DFT results

Carbon at the nitrogen position ($\mathrm{C_{N}}$) in aluminum nitride was studied in HSE06 (remark: a charge may not be stable; an unsure finite-size correction; the host's gap may be too narrow; not checked against measurements), where its transition level ε(4+/5+) measured from the VBM equals 0.17 eV and its transition level ε(4+/5+) measured down from the CBM equals 5.42 eV. Within r2SCAN+rVV10, a loss peak (mostly the O-H stretch of OH bonded to Si) in the infrared difference spectrum (after less before, reacting groups only, field normal to the surface, 20 cm-1 line width) of the step O-H* + SiMe2(NMe2)2 → O-SiMe(NMe2)2* + CH4 on a-SiO$_{2}$ with 4.1 surface OH sites per nm² (lateral cell size 1.5 nm²) (remark: such values missed their lab check in r2SCAN+rVV10; one small patch, and a learned potential made the glass; the product may have lower forms) is found to have a harmonic frequency ω of 3861 cm⁻¹. A Ga atom (neighbours O at 1.81, 1.83 and 1.84 Å; H at 1.68 Å; nearest metal Ga at 2.86 Å; 1.68 Å from the defect) at an O vacancy holding two H (charge +2; as one H on metal and a hydroxyl; the missing O was bonded to 2 Ga and 1 Zn; nearest metals Ga at 1.9 Å, Ga at 2.0 Å, Zn at 2.9 Å, Ga at 3.3 Å and Ga at 3.3 Å) in amorphous mixed oxide of indium, gallium and zinc in the atomic proportions 1:3:2 was studied in HSE06 on r2SCAN geometries (remark: such values missed their lab check; a learned potential made the glass), where its ⁷¹Ga C_Q equals 14.6 MHz and its η (EFG) equals 0.78. a free-standing 2H-WS$_{2}$ monolayer with one W atom replaced by vanadium and one H atom adsorbed beside it was studied in HSE06 (remark: the same atoms are lower as another defect; such values missed their lab check), where its transition level ε(0/+) measured from the VBM equals -0.22 eV, its transition level ε(0/+) measured down from the CBM equals 2.58 eV, its charge-state transition energy E(+1/0) on the absolute vacuum scale equals -6.33 eV, its transition level ε(-/0) measured from the VBM equals 1.81 eV, its transition level ε(-/0) measured down from the CBM equals 0.55 eV and its charge-state transition energy E(0/-1) on the absolute vacuum scale equals -4.30 eV. Interstitial Zr in diamond cubic Si [Fd-3m] (in its lowest form at each charge) was studied in HSE06 (remark: the spin is unsure), where its ΔE$_{form}$ at ε$_{vol}$ = -1.5% (hydrostatic), q = +2, E$_{F}$ at VBM equals 168 meV, its ΔE$_{form}$ at ε$_{vol}$ = +1.5% (hydrostatic), q = +2, E$_{F}$ at VBM equals -160 meV, its formation energy relative to the unstrained crystal at -2% biaxial strain in the (001) plane, most stable orientation, defect charge +2, Fermi energy at the valence band edge equals 454 meV, its formation energy relative to the unstrained crystal at +2% biaxial strain in the (001) plane, most stable orientation, defect charge +2, Fermi energy at the valence band edge equals 54 meV, its strain-induced shift in formation energy for the lowest-energy defect orientation, uniaxial stress along [110], -1% strain, q = +2, E$_{F}$ = E$_{VBM}$ equals 205 meV and its strain-induced shift in formation energy for the lowest-energy defect orientation, uniaxial stress along [110], +1% strain, q = +2, E$_{F}$ = E$_{VBM}$ equals 6 meV. SiH$_{3}$-covered Si/Ti-terminated C54-TiSi$_{2}$(131) (a < b < c setting) (simulation cell of 1.11 nm² in the surface plane) was studied in RPBE//rev-vdW-DF2 (remark: not checked against measurements), where its adsorbate formation energy averaged over the layer, 0.9 nm⁻², with chemical potentials set by SiH$_{4}$(g) and H$_{2}$(g) equals -0.91 eV, its adsorbate formation energy averaged over the layer, 1.8 nm⁻², with chemical potentials set by SiH$_{4}$(g) and H$_{2}$(g) equals -0.83 eV, its adsorbate formation energy averaged over the layer, 2.7 nm⁻², with chemical potentials set by SiH$_{4}$(g) and H$_{2}$(g) equals -0.76 eV, its adsorbate formation energy averaged over the layer, 3.6 nm⁻², with chemical potentials set by SiH$_{4}$(g) and H$_{2}$(g) equals -0.56 eV, its adsorbate formation energy averaged over the layer, 4.5 nm⁻², with chemical potentials set by SiH$_{4}$(g) and H$_{2}$(g) equals -0.44 eV and its adsorbate formation energy averaged over the layer, 5.4 nm⁻², with chemical potentials set by SiH$_{4}$(g) and H$_{2}$(g) equals -0.36 eV. the surface step CH$_{3}$CHCH* + O* → CH$_{3}$CHC* + OH* on the (0001) face of cobalt was studied in RPBE//rev-vdW-DF2 (remark: not checked against measurements), where its ΔE$_{rxn}$ (species adsorbed separately) equals -0.02 eV. Within PBEsol, polar orthorhombic (Pca21) HfO2 with Mg on 3.12% of the cation sites and compensating vacancies on 1.56% of the O sites ((001) film at -1% biaxial strain, one quasi-random Hf31MgO63 cell, uniform polarization reversal through the tetragonal structure) (remark: not checked against measurements) is found to have a ferroelectric switching energy barrier of 67.1 meV per formula unit, a reaction energy of polarization switching, E$_{final}$ − E$_{initial}$, without dopant rearrangement of 9.5 meV per formula unit and a half the switched polarization along c of 53.4 μC/cm2. Within RPBE on r2SCAN geometries, tin on the silicon sublattice at the (110) stacking fault in tetragonal tungsten disilicide [No. 139] (rigid-body shift (1/4)[1-11]) (remark: not checked against measurements) is found to have a segregation energy at the site closest to the fault plane (negative = bound) of 0.102 eV and a segregation energy at the lowest-energy site near the fault (negative = bound) of -0.010 eV. Within ωB97M-V//ωB97X-D3(BJ), gaseous PbOCl (name: chlorooxolead) is found to have an energy change of the cation on relaxation from the neutral geometry (with rearrangement) of -2.04 eV and an anion relaxation energy (E$_{relaxed}$ − E$_{neutral}$ geometry) of -0.50 eV. Within DD-r2SCAN, nickel at the silicon position ($\mathrm{Ni_{Si}}$) in 4H-silicon carbide (Si(h) site, total magnetization 2 μ_B (q = 0) and 3 μ_B (q = -1)) is found to have a ΔQ (0/-1) of 0.64 amu^½ Å and a largest atom displacement on changing charge state, 0/-1 of 0.04 Å. Within PBEsol, Al$_{3}$Zr as a non-crystalline solid (formed by rapid cooling of the melt) (remark: a learned potential made the glass) is found to have a separation of the closest pair of Zr atoms of 3.03 Å, a shortest Zr–Al nearest-neighbor distance of 2.67 Å and a separation of the closest pair of Al atoms of 2.48 Å.